* triclinic AgCuF3 [No. 2]: DFT (r2SCAN) mean Bader basin volume (Ag) 18.0 Å³, mean Bader basin volume (Cu) 8.7 Å³, mean Bader basin volume (F) 11.8 Å³
* monoclinic BiNi2BP2O10 [No. 11]: r2SCAN+U mean Bader basin volume (Bi) 19.0 Å³, mean Bader basin volume (Ni) 9.3 Å³, mean Bader basin volume (B) 1.2 Å³, mean Bader basin volume (P) 2.7 Å³, mean Bader basin volume (O) 12.8 Å³